DFT results

[HSE06] oxygen vacancy with incorporated fluorine near the interface of amorphous SiO₂ on amorphous InGaZnO₄, model 2, 0.5 angstroms inside the SiO₂ (amorphous) from interface 2 (remark: one site in one model; includes a wider rearrangement of the stack; not checked against measurements): Eb(F) at constant q = +1 (vs. free F atom, Eb > 0 means bound) = 6.73 eV, F binding energy with EF at the valence band edge of a-InGaZnO₄ (free-atom reference, positive = bound) = 3.62 eV, dissociation energy for release of a free F atom, EF at midgap of a-InGaZnO₄ = 4.94 eV, binding energy with respect to atomic F (positive = exothermic binding) at EF = EC of amorphous InGaZnO₄ = 6.20 eV
[HSE06-D3(BJ)//r2SCAN+rVV10] hydroxylated monoclinic HfO2(001), with 7.6 bridging OH per nm², reaction O-H* + Ti(OiPr)4 → O-Ti(OiPr)3* + iPrOH (first ligand exchange), 1.06 nm² cell (remark: r2SCAN+rVV10 missed its lab check on barriers; a lower path may exist; crowded by its periodic images): activation barrier from the adsorbed state = 0.48 eV, TS energy vs. separated reactants = -2.18 eV, reverse barrier from the adsorbed products = 0.60 eV
[ωB97M(2)//PBE0-D3(BJ)] gaseous Mo(OH)4: energy of the broken-symmetry singlet relative to the triplet = 23.5 kJ mol⁻¹
[transition-state theory on r2SCAN+rVV10] amorphous Si3N4 with 4.3 NH2 and 4.3 NH per nm², reaction N-H* + HfCl4 → N-HfCl3* + HCl at a full inhibitor layer of trichloro(propyl)silane (bound by Si(nPr)Cl3 + H* → SiC3H7Cl2* + HCl; 2.6 per nm²), 1.16 nm² cell, gas at 10 Pa (remark: not checked against measurements; an unconfirmed saddle; its edge-sharing tetrahedra may be unusually reactive; one patch of a glass that a learned potential made; the slab has a lower form; with estimated vibrations): Arrhenius activation energy Ea with the adsorbed state as initial state, T = 250 °C = 2.04 eV, log10 A (s⁻¹), reaction from the adsorbed state, 250 °C = 13.1, log k (base 10, k in s⁻¹) for the surface reaction from the adsorbed state at 250 °C = -6.5, common logarithm of the rate coefficient for the reverse process (per second) at 250 °C = 4.0, lg of the reactive collision probability at the surface at 250 °C = -19.0
[r²SCAN] non-crystalline Ga-Zn oxide of metal composition Ga:Zn = 1:2, O atom (bonded to 1 Ga and 3 Zn; 2.80 Å from the defect) at an O vacancy holding one H (charge -1; as H on metal; the missing O was bonded to 2 Ga and 1 Zn; nearest metals Zn at 1.6 Å, Ga at 1.8 Å, Zn at 3.0 Å, Ga at 3.2 Å and Zn at 3.3 Å) (remark: such values missed their lab check; a learned potential made the glass; metals trap two of the electrons, and in HSE06 such forms are almost never as stable as charge +1): ¹⁷O quadrupole coupling C_Q (eQV_zz/h) = -2.02 MHz, EFG asymmetry parameter η = 0.65
[optB88-vdW//rev-vdW-DF2] surface reaction CH₂N* → CH₂* + N* on the Si-terminated PtSi(011) surface (axes b < a < c) (remark: not checked against measurements; the surface itself rearranges): ΔrE for separately adsorbed species = 1.17 eV
[r²SCAN] Ta (space group Im-3m, #229), Na diffusion via vacancies, on the Ta sublattice, in a pair with one Ta vacancy: Bader charge of Na in the lowest-energy configuration = 0.71 e, local magnetic moment on Na in the most stable configuration = 0.0 μ_B, ground-state relaxation volume = -3.9 Å3, shortest Na-Ta distance in the lowest-energy state = 2.89 Å
[CCSD(T)//ωB97X-D3(BJ)] gas-phase dissociative electron attachment e⁻ + Mo(O)Et → MoEt + O⁻ (remark: not checked against measurements; some of this molecule's thresholds have a large triples correction): thermochemical threshold at 0 K = 4.82 eV
[optB88-vdW//rev-vdW-DF2] Ru(CH₃CH) on the (10-15) surface of ruthenium (remark: the same calculation in rev-vdW-DF2 missed its lab check): formation energy E_f with respect to solid ruthenium and gaseous CH₄ and H₂ = 1.23 eV
[HSE06] an O vacancy with added F near the interface of amorphous HfO2 on amorphous InGaZn4O7, 0.9 Å into the amorphous InGaZn4O7 from interface 2 (remark: one site in one model; not checked against measurements): binding energy relative to interstitial F 6.1 Å into amorphous InGaZn₄O₇, bound positive, Fermi level at the amorphous InGaZn₄O₇ conduction band edge = 1.55 eV
[r2SCAN+rVV10] pristine W(110), reaction SiMe2(nBu)(NMe2) → SiMe2(nBu)* + NMe2* (SiMe2(nBu)(NMe2) = butyl(dimethylamino)dimethylsilane), 1.13 nm² of surface per supercell (remark: not checked against measurements): energy change of reaction from isolated reactants to adsorbed products = -2.18 eV
[LAK on r2SCAN geometries] amorphous phase of InGaZnO₄ (3 K/ps quench), Ga atom (bonded to 4 O; 3.48 Å from the defect) at interstitial H (charge -1; as a hydroxyl; nearest metals Ga at 2.6 Å, Ga at 2.6 Å, Zn at 3.1 Å, Zn at 3.1 Å and Zn at 3.2 Å) (remark: such values missed their lab check; a learned potential made the glass; metals trap two of the electrons, and in HSE06 such forms are almost never as stable as charge +1; includes a lasting rearrangement of the glass): nuclear quadrupole coupling constant C_Q of ⁷¹Ga = 17.9 MHz
[PBEsol] Sr₂HfO₄ in the Ruddlesden-Popper structure, cell and ions fully relaxed at 0 GPa, P42/ncm, Ruddlesden-Popper prototype axes ordered a ≤ b (remark: not checked against measurements): mean metal–anion–metal bridging angle between octahedra = 170.1 deg
[scalar-relativistic LDA] W + Pb system (two neutral atoms in free space), lowest state found, E(AB) − E(A) − E(B) (remark: not checked against measurements; lacks spin-orbit coupling, which matters here): interaction energy at a separation of 2 Å = 1.704 eV, interaction energy at a separation of 2.2 Å = -1.525 eV, interaction energy at a separation of 2.4 Å = -2.850 eV, interaction energy at a separation of 2.6 Å = -3.195 eV
[LDA] wz-Al₀.₆₇Sc₀.₃₃N with a cation-site Y concentration of 8.33%, zero pressure, one Al₂₈Sc₁₆Y₄N₄₈ SQS (remark: not checked against measurements): cell parameter a = 3.310 Å, lattice constant c = 4.934 Å
[scalar-relativistic MP2] Y + Ru system (two neutral atoms in free space), energies in the center-of-mass system, collision at zero impact parameter, lowest state found (remark: not checked against measurements): distance of closest approach at 100 eV = 1.114 Å, distance of closest approach at 300 eV = 0.903 Å, distance of closest approach at 1000 eV = 0.665 Å
[r²SCAN] an N dangling bond (backed by two Si and one Ga) near the interface of Si3N4 on the polar faces of GaN, 1.4 Å into the amorphous Si3N4 from interface 1, the Ga face, (0001), of GaN against Si3N4, total charge 0, reaction: N• + H2 → N-H + H (remark: one path at one site in one model; not checked against measurements): forward activation energy = 0.56 eV, back-reaction barrier, Eb,rev = 0.38 eV, reaction energy, ΔE = 0.18 eV
[DD-PBE0 on r2SCAN geometries] interstitial Na in amorphous BN with sp²-hybridized bonding, in charge state +1, mean value across supercells (remark: not checked against measurements; the glass is a bond-switching model): Em for migration 10 Å away from the lowest-energy site = 1.59 eV
[PBE0-D3(BJ)] the gas-phase reaction SiH3(OSiMe3) → SiH2 + SiMe3(OH) (remark: not checked against measurements; the saddle lies below the separated products): single-step barrier height in enthalpy at 298 K = 319.0 kJ mol⁻¹, single-step entropy of activation, ΔS‡, at 298 K and 1 bar = -2 J/(mol K)
[scalar-relativistic r2SCAN] Li + Cd system (two neutral atoms in free space), lowest state found, E(AB) − E(A) − E(B) (remark: not checked against measurements): interaction energy at a separation of 2.4 Å = -0.005 eV, interaction energy at a separation of 2.6 Å = -0.184 eV
[r²SCAN] amorphous In2O3, O atom (bonded to 3 In; 2.82 Å from the defect) at an O vacancy holding one H (charge +1; as H on metal; the missing O was bonded to 3 In; nearest metals In at 2.3 Å, In at 2.7 Å, In at 2.8 Å, In at 2.8 Å and In at 3.6 Å) (remark: such values missed their lab check; a learned potential made the glass): ¹⁷O quadrupole coupling C_Q (eQV_zz/h) = 5.14 MHz, EFG asymmetry parameter η = 0.35
[rev-vdW-DF2 with HSE06 band edges] cubic O₃SrTi (space group Pm-3m, #221), substitutional Al impurity at the Ti site (Al(Ti)), chemical potentials referenced to the elemental phases (remark: not checked against measurements): defect formation energy E^f for a mid-gap Fermi level = 1.67 eV, energetically most favorable charge state, Fermi level halfway between VBM and CBM = -1 e
[r2SCAN+rVV10] amorphous GeS₂ network, reaction Ge-S + HF → Ge-F + H-S of one molecule with one Ge-S bond, single reaction site picked for a low TS: breaking bond 2.25 Å, first shell of attacked Ge 4 S, first shell of leaving S 2 Ge, angle at leaving atom 104° (remark: a learned potential made the glass; other bonds change too; the highest of 2 saddles; rough, as the saddle's unstable mode wasn't resolved; includes a lasting rearrangement of the glass; a higher saddle may lie on the way): ZPE(TS) − ZPE(free gas) − ZPE(empty glass) = 0.04 eV
[HSE06] wurtzite AlN with substitutional Be (8.33% of cations) and substitutional O (8.33% of anions), fully relaxed, single Al₄₄Be₄N₄₄O₄ SQS, single domain (remark: not checked against measurements): elastic stiffness coefficient c11 (Voigt notation) = 367 GPa, elastic stiffness coefficient c12 (Voigt notation) = 121 GPa, elastic stiffness coefficient c13 (Voigt notation) = 101 GPa, elastic stiffness coefficient c33 (Voigt notation) = 370 GPa, elastic stiffness coefficient c44 (Voigt notation) = 118 GPa